compound, symmetry, system, method, result
PtFe₇, Cmmm, "+2% (010) biaxial strain, out-of-plane dimension fixed", PET-OMat-S (machine-learned potential), E_strained − E_unstrained 12.07 meV per atom; mean biaxial stress (tension positive) 7.483 GPa
VBaAs₂O₈, C2/m, +1% biaxial strain parallel to (001), CHGNet 0.3.0 (machine-learned potential), E_strained − E_unstrained 0.810 meV per atom; mean biaxial stress (tension positive) 0.846 GPa
D019 Co₃Mo, P6₃/mmc, +1% biaxial strain parallel to (0001), PET-OMat-S (machine-learned potential), E_strained − E_unstrained 3.249 meV per atom; mean biaxial stress (tension positive) 4.525 GPa
C40 CrSi2, P6222, "+1.5% biaxial strain in the (0001) plane, other dimensions held", WC, E_strained − E_unstrained 7.449 meV per atom; mean biaxial stress (tension positive) 6.779 GPa
Sn₂Cu₃NiCo₂, Pm, "+1% [001] uniaxial strain, lateral dimensions fixed", SevenNet-0 (machine-learned potential), "E_strained − E_unstrained 0.736 meV per atom; σ (uniaxial, tension positive) 1.707 GPa"
BiInHg₂Sr, C2/m, +1% biaxial strain parallel to (010), r2SCAN, E_strained − E_unstrained 0.922 meV per atom; mean biaxial stress (tension positive) 0.428 GPa
gamma-ZrH, -, "+1.6% (001) biaxial strain, out-of-plane dimension fixed", PBEsol, E_strained − E_unstrained 4.321 meV per atom; mean biaxial stress (tension positive) 3.748 GPa
Sn₄HfSe₁₀, P3̄m1, -3% [11̄00] uniaxial strain, r2SCAN+D3(BJ), "E_strained − E_unstrained 8.165 meV per atom; σ (uniaxial, tension positive) -3.318 GPa"